MnRhGe (P-62m): calculated and measured properties

Lattice constant a. Experiment gives 6.55 Å (C22 type). Calculations give 6.473 Å with DFT-PBEsol.

Lattice constant c. In the lab it is 3.56 Å (C22 type). Calculations give 3.538 Å with DFT-PBEsol.